DFT results

| crystal | space group | functional | result |
|---|---|---|---|
| Br1 Te1 Y1 | Pmmn | r2SCAN+D4 | formation energy -1.88 eV/atom |
| K2NaMnF6 | P4/mnc | r2SCAN+U | density 3.16 g/cm³; energy above competing phases -31 meV/atom |